Computed values

Within ωB97X-D3(BJ), gaseous TiCl3(O2CH)⁻ (doublet, anion of: trichloro(formato)titanium) is found to have a smallest Cl–Ti–O bond angle of 90 deg, a largest chlorine–titanium–oxygen bond angle of 151 deg and a bond angle ∠(O–Ti–O) of 60 deg.